Calculated properties

Calculations on monoclinic ordered Ba$_{1.5}$Sr$_{0.5}$PtI in #6 with PET-MAD-S 1.6 (machine-learned potential) yield a compression modulus of 29 GPa. Calculations on Mg2ZrCu4Ge in P4/mmm with DFT-PBEsol yield an E$_{form}$ of -0.1 eV atom⁻¹. Calculations on tetragonal Pt$_2$MgSi in #139 (in the unit cell of MgPt$_2$Ga) with TPSS yield a density of states N(E) averaged over approximately E$_F$ ± 0.2 eV of 0.708 states/eV per atom and a Fermi velocity averaged over the Fermi surface of 4.114 10⁵ m/s. With MS-B86bl, we obtain for cubic AlCu$_4$Ti in #216 an E$_{form}$ of -0.2 eV atom⁻¹.